Simulation summary

According to r2SCAN+rVV10, cubic TiN(100) covered by TiSi2(010) (Cmcm), coincidence cell 2 has a separation work of 1.91 J m⁻², a minimum atom–atom distance between film and substrate of 1.95 Å and a ΔΦ (film relative to the substrate) of 0.870 eV.